Computed values

Ti substituting for Mn (Ti_Mn) in AlFeMnMo (space group P4mm) (1/8 substitution) was studied in vdW-DF-cx, where its density of states N(E) averaged over approximately E_F ± 0.4 eV equals 0.750 states/eV per atom.
WNb4C2N3 (space group P3m1) was studied in DFT-LDA, where its density of states N(E) averaged over approximately E_F ± 0.4 eV equals 0.352 states/eV per atom.
Within N12, the (11-20) surface of ordered Hg0.75Zn0.25Te (space group R3m) (6.8 Å thick layer) is found to have a calculated E_g^dir of 0.977 eV.
Within HISS, a freestanding sheet of Bi2BaF12 (space group P-1) (1 ML) is found to have a calculated bandgap energy of 6.16 eV.
In2SiS (space group P-4m2) was studied in PBE0+SOC, where its C44 equals 35.60 GPa, its Voigt-Reuss-Hill Poisson ratio ν_VRH equals 0.286, its longitudinal wave speed c_L in a polycrystal equals 4.567 km/s, its shear sound speed (polycrystalline) equals 2.499 km/s and its Debye temperature (elastic) equals 276.2 K.
Within r2SCAN meta-GGA, AlY4Se2 (space group Cmcm) is found to have a density of states N(E) averaged over approximately E_F ± 0.4 eV of 0.643 states/eV per atom.
Within DFT-LDA, HfVF6 (space group Fm-3m) is found to have a calculated largest spacing between adjacent energy levels near the Fermi level of 1.270 eV and a calculated occupied-unoccupied gap of 1.270 eV.
Neutral antisite Al on the Pd sublattice (Al_Pd) in AlZnCuPd (space group P4mm) (32-site supercell) was studied in HISS, where its density of states N(E) averaged over approximately E_F ± 0.4 eV equals 0.215 states/eV per atom.